First-principles data

1. a-InGaZnO4 model prepared by cooling at 270 K/ps, Ga atom (bonded to 5 O; 3.51 Å from the defect) at an O vacancy holding one H (charge -1; as H on metal; the missing O was bonded to 1 In and 3 Zn; nearest metals In at 1.6 Å, In at 1.8 Å, Zn at 2.0 Å, Zn at 3.6 Å and In at 3.9 Å): LAK on r2SCAN geometries (remark: such values missed their lab check; a learned potential made the glass; metals trap two of the electrons, and in HSE06 such forms are almost never as stable as charge +1; includes a lasting rearrangement of the glass) ⁷¹Ga QCC (C_Q) -17.5 MHz
2. argon–platinum neutral-atom pair in isolation, zero of energy at infinitely separated atoms, lowest electronic state obtained: scalar-relativistic PBE0 (remark: not checked against measurements) two-body interaction energy at 0.3 Å separation 8112.3 eV, two-body interaction energy at 0.35 Å separation 5448.2 eV, two-body interaction energy at 0.4 Å separation 3769.6 eV, two-body interaction energy at 0.45 Å separation 2662.4 eV, two-body interaction energy at 0.5 Å separation 1925.2 eV, two-body interaction energy at 0.6 Å separation 1076.3 eV
3. non-crystalline SiO2 with 4.1 surface OH groups per square nanometer, reaction O-[C8H11O2Si]* + MoO2Cl2 → O-MoOCl2(O[C8H11O2Si])* at a full inhibitor layer of trimethoxy(phenyl)silane (bound by SiPh(OMe)3 + H* → SiC8H11O2* + CH4O; 2.1 per nm²), less one molecule per cell,, 1.45 nm² surface unit cell: r2SCAN+rVV10 (remark: not checked against measurements; one patch of a glass that a learned potential made; the reference layer relaxed to a lower form; the slab has a lower form) transition-state energy referenced to the reactants at infinite separation 0.81 eV, energy barrier with respect to the adsorbed state 1.77 eV, reaction energy with the products still adsorbed, referenced to the separated reactants -0.19 eV
4. C DB backed by three Si atoms near the interface of SiO2 with the polar faces of 4H-SiC, interface model 4, 0.8 Å into the 4H-SiC from interface 2, the C face, (000-1), of 4H-SiC against SiO2, total charge 0, reaction: C• + H2 → C-H + H: r²SCAN (remark: one path at one site in one model; only H's modes are counted; the same calculation in HSE06 missed its lab check) zero-point energy correction to the forward activation energy, with hydrogen -0.127 eV, ΔZPE of the forward barrier for D -0.090 eV, ΔE_ZPE,rev (H) -0.075 eV, zero-point shift of the backward barrier, ²H -0.053 eV, ZPE correction to ΔE_rxn with ordinary hydrogen (protium) -0.051 eV, zero-point energy correction to the reaction energy, with deuterium -0.036 eV
5. t-HfO2:Al (P42/nmc) with 12.5% Al on the cation sublattice and 3.12% charge-compensating V_O on the O sublattice, stress-free, Hf28Al4O62 SQS supercell, one configuration: r²SCAN (remark: not checked against measurements; the tetragonal cell is distorted, and is tetragonal only on average) ε∞ (mean) 4.44
6. GaN(0001), with OH on three in four of the top Ga atoms and H2O on the rest, surface Ga atom (bonded to O and 3 N; 1.8 Å below the surface's top heavy atom; one of 12 alike): r2SCAN on r2SCAN+rVV10 geometries (remark: the slab has an unscreened polarization field; the surface is metastable, as it has a lower form) Bader effective charge of gallium in the ground state 1.69 e, Q_Bader of Ga (final state, incl. core-hole charge) 2.03 e, initial-state ΔBE(Ga 2p3/2) range across like atoms (max − min) 0.61 eV
7. Ca-doped BaTiO3 perovskite (7 Ca replacing Ba per 8 f.u.), one stress-free SQS supercell, Pm symmetry, apc ≤ bpc ≤ cpc: GGA-PBEsol (remark: not checked against measurements; the cell is polar, so this may be a frozen ferroelectric's response; includes local shifts around the defects) polarization P from ionic displacements and formal charges 33.3 μC/cm²
8. hafnon (HfO4Si), lanthanum dopant on a silicon site: r²SCAN nearest-neighbour distance dNN of La (neighbour: O), charge -1 2.14 Å, displacement of La from the lattice site in charge state -1 0.68 Å
9. atomic Ir adsorbed on Ir(111) precovered with 3.9 I per nm², 1.03 nm² cell: RPBE//rev-vdW-DF2 (remark: the same calculation in rev-vdW-DF2 missed its lab check on clean surfaces) formation energy relative to Ir(s) 1.33 eV, change in E_ads with respect to the pristine surface (positive = less strongly bound) -0.39 eV
10. Si(100)-(2×1), with one OH and one H on each dimer, and every OH on the same side of the row, band of the bend of OH bonded to Si (one mode per cell) at the reacting site before the step O-H* + SiMe3(NMe2) → O-SiMe3* + HNMe2, 1.2 nm² cell: r2SCAN+rVV10 (remark: not checked against measurements; this method's intensities are noisy on Si and Ge, and weak ones by twofold or more) absolute IR intensity A per cell (E-field perpendicular to the surface) 17 km/mol
11. wurtzite BeO, magnesium dopant on a beryllium site, defect charge -2, conc. 1E20 cm-3, w/o free-carrier scattering, directional avg.: PBEsol (partly with r2SCAN force constants) + T-matrix and Boltzmann transport (remark: the same calculation in r2SCAN missed its lab check on dopants that give free carriers; the defect's scattering is probably a little low) lattice thermal conductivity suppression (1 − κL/κL,0) at 300 K 74 %, thermal resistivity increment ΔW (300 K) 7.6 m K/kW
12. gas-phase reaction Ag(PF3)⁻ → Ag + PF3⁻: ωB97M-V//ωB97X-D3(BJ) (remark: not checked against measurements) D(0 K) 1.78 eV
13. gaseous SMe: ωB97M-V//PBE0-D3(BJ) multiplicity (2S + 1) of the ground state 2
14. non-crystalline HfO2 with 6.7 surface OH groups per square nanometer, reaction O-H* + Hf(NMe2)4 → O-Hf(NMe2)3* + HNMe2 (Hf(NMe2)4 = tetrakis(dimethylamido)hafnium) at a full inhibitor layer of methanethiol (bound by MeSH + OH* → CH3S* + H2O; 3.3 per nm²), less one molecule per cell,, 1.19 nm² surface unit cell: r2SCAN+rVV10 (remark: not checked against measurements; one patch of a glass that a learned potential made) transition-state energy referenced to the reactants at infinite separation -1.21 eV, energy barrier with respect to the adsorbed state 0.03 eV, ETS(inhibited) − ETS(uninhibited), each at its best site 0.84 eV, reaction energy with the products still adsorbed, referenced to the separated reactants -1.83 eV, energy of the separated products relative to the separated reactants -1.72 eV
15. single CH4 molecule on a free-standing h-BN monolayer with a pore formed by removing one six-membered ring and passivating each of the 6 edge atoms with one H: transition-state theory on rev-vdW-DF2 on r2SCAN+rVV10 geometries (remark: not checked against measurements; rough, by a factor of ten or more; no tunnelling) log10 of the through-sheet barrier-crossing rate (s⁻¹ per pore, from the gas phase at 1 bar, 25 °C) -28.2, log10 of the through-sheet barrier-crossing rate (s⁻¹ per pore, from the gas phase at 1 bar, 400 °C) -9.7
16. the aqueous equilibrium [Al(H2O)6]³⁺ + C6H5O3⁻ ⇌ [Al(C6H5O3)(H2O)4]²⁺ + 2 H2O, ligand, in any protonation state: maltolate: r2SCAN-D4/SMD//B3LYP-D4 with no outer waters (remark: the same calculation in ωB97M-V/SMD missed its lab check; the method's mean absolute error on like measurements is 8.8 log units) decadic logarithm of the complexation constant at 25 °C 24.0
17. the gas-phase reaction CI2 → CI + I: a collision-limit estimate on CCSD(T)//PBE0-D3(BJ) (remark: not checked against measurements) log10 of an upper bound on the high-pressure rate constant in s⁻¹ at 200 °C -5.8, log10 of an upper bound on the high-pressure rate constant in s⁻¹ at 300 °C -2.1, log10 of an upper bound on the high-pressure rate constant in s⁻¹ at 400 °C 0.6
18. the gas-phase reaction IrI3 → IrI2 + I: r2SCAN+rVV10//PBE0-D3(BJ) (remark: not checked against measurements; a ground state's spin is unsure; spin-orbit coupling is treated only roughly) reaction enthalpy ΔrH at T = 298 K 185.4 kJ mol⁻¹
19. hydroxylated (0001) surface of α-Al2O3 at a bridging OH coverage of 15.3 nm⁻², cell's unreacted O-H bonds (19, held in place) around the step O-H* + SiH3(NSi2H6) → O-SiH3* + disilazane, 1.4 nm² supercell: PBEsol Born charges (remark: not checked against measurements; the product may have lower forms; rough, from few k-points) combined infrared band strength of their stretches following the step, for polarisation normal to the surface 119 km/mol
20. cyclo[C(C(CH2)2)CH(O)CHC(C)CHCH]* → cyclo[C(C(CH)(CH2))CH(O)CHC(C)CHCH]* + H* on Ru(0001): rev-vdW-DF2 transition-state C–H bond length for the bond being broken 1.58 Å, magnitude of the TS imaginary frequency with the slab atoms held fixed 916 cm-1, net Bader charge of the adsorbate at the transition state -1.66 e, ΔZPE‡ (forward) -0.17 eV
21. (0001) face of AlN with three quarters of its outermost aluminum atoms bound to NH2 and the remainder to NH3, C atom (in C2H3O2, which has no bond to the surface; bonded to 2 O and C) of reacted acetic acid (split into C2H3O2 (with no bond to the surface) and H (on N)), surface concentration Γ = 1.00 nm⁻²: PBEsol ΔSCF on r2SCAN+rVV10 geometries (remark: its lab check passed, but had no case like this; the slab has an unscreened polarization field; the slab's own field lowers the top's lines by roughly 0.55 eV against the substrate's; other products may be lower) C 1s BE (vs. E_vac of the adsorbate-free surface, one-point calibration to experiment) 291.57 eV
22. monoclinic Ga2O3, arsenic dopant on an oxygen site, O site type: 3 × Ga at mean 1.91 Å, spin polarization 0 μB at q = +1 and 1 μB at q = 0, metastable minimum used for q = +1: r²SCAN (remark: a lower electronic state was found; one charge is never the lowest (negative U); such values missed their lab check) E_rel (q = +1, from the q = 0 geometry) 1.44 eV
23. CoSi2 in Fm-3m, free-standing 0.31 nm thick (111) film, 3 atomic layers thick, terminated on each side by Si 0.77 Å above the next Co plane before relaxation, current in the [10-1] direction at 300 K: PBEsol on rescaled r2SCAN geometries (remark: not checked against measurements) ballistic conductance per unit width G/W 4.42 G₀/nm, specific ballistic conductance Gb/A 1.12 ×10¹⁵ S/m², conductance per unit cross section relative to bulk in the ballistic limit 1.39, conductivity relative to bulk at the same constant relaxation time 1.49
24. the transition state of the gas-phase reaction MoH2Cp2 + SiF(OSiH3)3 → MoHCp2F + SiH(OSiH3)3, singlet path; second reactant: a molecular model of a fluoride; surface modeled: silica: ωB97X-D3(BJ) magnitude of the imaginary wavenumber 272 cm-1, length of the additional Mo-Si bond between the two reactants 3.38 Å, Mayer bond order (MBO) of the additional Mo–Si bond linking the reactants 0.14, sum of Hirshfeld atomic charges Σq over the fragment from reactant 1 0.54 e
25. β-Si3N4(0001) slab terminated by 6.0 NH2 and 6.0 NH per square nanometer of surface, surface Si atom (bonded to 3 N, and to F of the adsorbate; 1.5 Å below the adsorbate-free surface's top heavy atom) beside reacted F2 (split into FH2N (with NH2 from the slab, with no bond to the surface) and F (on Si)), surface concentration Γ = 0.67 nm⁻²: PBEsol ΔSCF on r2SCAN+rVV10 geometries (remark: its lab check passed, but had no case like this; other products may be lower) Si 2p3/2 BE (vs. E_vac of the adsorbate-free surface, one-point calibration to experiment) 105.25 eV, silicon 2p3/2 core-electron binding energy shift (ΔCEBE) from the same level in the substrate 0.70 eV
26. cobalt–copper neutral-atom pair in isolation, lowest-energy spin-unrestricted solution found: scalar-relativistic r2SCAN ⟨S²⟩ at 2 Å 2.04
27. the reaction CCHCHCO* → CCCHCO* + H* on W(110): harmonic transition-state theory on r2SCAN+rVV10//rev-vdW-DF2 (remark: the same calculation in rev-vdW-DF2 missed its lab check on barriers) log10(k1/s⁻¹), forward step, T = 200 °C 1.5, log10(k1/s⁻¹), forward step, T = 300 °C 3.5, log10(k1/s⁻¹), forward step, T = 400 °C 5.0, log10 kb (s⁻¹ per site, unit coverages) at 300 °C 1.8
28. amorphous HfAl2O5, reaction Al-O + H2O → Al-OH + H-O of one molecule with one Al-O bond, at one 1.75 Å bond picked as typical, with the attacked Al bonded to 4 O, and the leaving O to 1 Al and 2 Hf at angles of 96° and 126° to the bond: PBE0-D3(BJ) on r2SCAN+rVV10 geometries (remark: a learned potential made the glass) calculated gamma-point energy gap of the simulation cell before exposure to the molecule 6.58 eV, calculated cell bandgap at the Γ point with the molecule adjacent, prior to reaction 6.36 eV
29. reaction Mo((CH3)3CN)* → Mo(CH3C(CH2)(CH3)N)* + H* on Mo(110): harmonic transition-state theory on rev-vdW-DF2 (remark: this method missed its lab check on barriers; a bond is so stretched that an adsorbate may be little more than its pieces; a ligand is bound by another atom than usual; the barrier may be too low, as DFT didn't follow the whole path) log10(k1/s⁻¹), forward step, T = 200 °C 5.7, log10(k1/s⁻¹), forward step, T = 300 °C 6.9, log10(k1/s⁻¹), forward step, T = 400 °C 7.8
30. H atom transfer from adsorbed SiH4 to the Si-terminated Mo5Si3(110) surface, leaving SiH3*: RPBE//rev-vdW-DF2 (remark: not checked against measurements) ΔE_rxn (species adsorbed separately) -0.71 eV
31. reaction iPr-amd* → CH3CH(CH3)NC(CH3)NC(CH3)CH3* + H* on Co/Si-terminated CoSi(100), iPr-amd: N,N'-diisopropylacetamidinate: r2SCAN+rVV10//rev-vdW-DF2 (remark: the same calculation in rev-vdW-DF2 missed its lab check; the slab's lower magnetic state isn't used) activation barrier relative to the adsorbed reactant 0.89 eV
32. clean InP(110) surface, reaction AsH3(g) → AsH2* + H* (dissociative adsorption; AsH2 goes to the In atom and H to the P atom) at two top atoms that surface each other across a trough (bare In and bare P), 1.47 nm² surface cell: HSE06-D3(BJ)//r2SCAN+rVV10 (remark: r2SCAN+rVV10 missed its lab check on barriers) ΔE‡ relative to the adsorbed reactants 0.32 eV, E(TS) − E(separated reactants) -0.48 eV, backward energy barrier 0.42 eV